We ran HSE06 on triclinic NaLi3B4O8 [P1] and found that its calculated smallest direct band-gap energy E_g,dir is 6.79 eV.